Calculated properties

A C-on-Al substitution adjacent to a H interstitial defect (C(Al)–Hᵢ) in corundum (aluminum oxide) (charge +1, spin 1/2, about C1 symmetry, nucleus: Al with 6 O at 1.82 to 2.22 Å, 3.23 Å from the atom with the most spin) was studied in HSE06 hybrid DFT (remark: this charge is never the stable one), where its aluminum-27 nuclear quadrupole coupling eQV_zz/h equals 5.54 MHz, its η equals 0.78, its ∫(ρ↑ − ρ↓) dV over the atom's Voronoi cell equals 0.006 electrons, its PAW-sphere s spin population of the atom equals 0.001 electrons, its p-projected spin magnetization within the atom's PAW sphere equals 0.002 electrons and its d-orbital spin population in the atom's PAW sphere equals 0.001 electrons.